First-principles data

| formula | symmetry | functional | remark | result |
|---|---|---|---|---|
| Ba7Bi4Al4O7 | P-31c, no. 163 | DFT-r2SCAN | - | magnetic moment 0.00 μB/atom |
| ordered HgSe0.8S0.2(11-20) surface | R3m, no. 160 | the study of adsorption in HSE06+D4 (starting from r2SCAN+rVV10's structures) | at this coverage | H* adsorption energy ΔE_ads (hybrid DFT, HSE06+D4) 0.40 eV |